Calculated properties

Task: estimate the r2SCAN result for Ti [Fm-3m].
Answer: resistivity ρ at 300 K 39.8 μΩ·cm
Experimentally, Ti (phase not stated) has a resistivity of 42 μΩ cm (293 K, pure bulk).

Q: What does r2SCAN give for fcc Ir [Fm-3m] (+5.4% shear strain between [001] and [110])?
A: The resistivity ρ at 300 K is 5.3 μΩ·cm.
Experimentally, unstrained Ir (Fm-3m) has a resistivity of 5.3 μΩ cm (293 K).

Q: What does r2SCAN give for TiTaN [P3m1]?
A: The resistivity ρ at 300 K is 19.9 μΩ·cm.

Q: What does PBEsol give for fcc Ag (15 GPa)?
A: The resistivity ρ at 300 K is 1.2 μΩ·cm.
Experiment gives Ag (Fm-3m) at ambient pressure a resistivity of 1.6 μΩ cm (bulk).